DFT (LDA) run on WP2 in C2/m, -1.5% uniaxial strain along [100] finished: density of states within about 0.2 eV of the Fermi level = 0.286 states/eV per atom
r2SCAN+SOC run on YMnSi in P4/nmm finished: magnetic moment = 0.66 μB per atom
hybrid DFT (HSE06) run on Sr2CaIn3Bi6 in C2/m, No. 12 finished: formation energy = -0.45 eV per atom
hybrid DFT (HSE06) run on Cd2AsBr in I-42d finished: volume = 31.8 Å³ per atom
MACE-MPA-0+D3(BJ) (machine-learned potential) run on Rh3P3I4Cl2 in Cm, No. 8 finished: highest zone-centre vibration of the computed cell = 442.2 cm⁻¹, energy of mixing from RhPCl2 and RhPI2 in the P3m1 structure = 15.49 meV/atom
DFT (r2SCAN) run on TaIr4Al5 in P4/mmm, No. 123 finished: density of states within about 0.2 eV of the Fermi level = 0.206 states/eV per atom
AM05 run on cassiterite (stannic oxide), [110] axis strained by +1.6%, remaining dimensions unchanged finished: lowest optical phonon at the zone centre (negative if imaginary) = 119.8 cm⁻¹
DFT (LDA) run on CuSc2InN in P4/mmm, No. 123 finished: formation energy = -0.94 eV per atom
hybrid DFT (HSE06) run on TiV2N in P4/nmm finished: calculated band gap = 0.00 eV
DFT (r2SCAN) run on FrAu2CuSe2 in C2/m, No. 12, ε_[010] = +2%, uniaxial finished: static dielectric constant = 7.6
PET-OMat-S (machine-learned potential) run on Ta2Al in Cmcm, No. 63 (remark: doubtful: it relaxed to a cell whose proportions differ from the given one's by over 8%) finished: formation energy = -0.14 eV per atom; vs experiment: Ta2Al (P42/mnm): formation enthalpy = -34.2 kJ/mol (298 K, Knudsen effusion mass spectrometry)
hybrid DFT (HSE06) run on YRhAu2 in I4/mmm finished: formation energy = -0.75 eV per atom
DFT (LDA) run on Li4OCl2 in I4/mmm, No. 139 finished: bulk modulus = 51 GPa
PET-OMAD-S (machine-learned potential) run on Y2CS in R3m, No. 160, ε_biax = -2.25% in the (11-20) plane finished: volume = 17.9 Å³ per atom
hybrid DFT (HSE06) run on K2PdSe2 in Cmc21 (remark: doubtful) finished: hole mass (harmonic mean over directions) = 1.923 m_e
SevenNet-0 (machine-learned potential) run on LaYMo2N6 in Amm2, No. 38, ε_biax = -2.25% in the (010) plane finished: energy relative to the unstrained cell = 6.143 meV/atom, mean in-plane stress, positive in tension = -2.965 GPa